With r2SCAN with spin-orbit coupling, by independent particles and with the shift to G0W0's gap, where absorption reaches 1 per μm, we obtain for MgTeCl6 (R3) (gap: G0W0, wavelength: 230, thickness: 500) an E(α = 1 μm⁻¹) with SOC of 4.66 eV.